Calculated properties

Formula & Space group & Case & Method & Energy of formation [eV] \\
\hline
TaNi9Sb2 & P4/mmm & neutral Ni vacancy (site 1 of 4), 48-atom cell, from the pure elements & SevenNet-l3i5 (machine-learned potential) & 1.96 \\